DFT results

With r2SCAN meta-GGA, we obtain for Ta at the Σ7 (21-30)[0001] symmetric tilt grain boundary in hcp Ru (one solute atom per 0.61 nm²) (remark: this method missed its lab check) an E_seg,min (from a bulk Ru substitutional site, negative if bound) of -1.02 eV.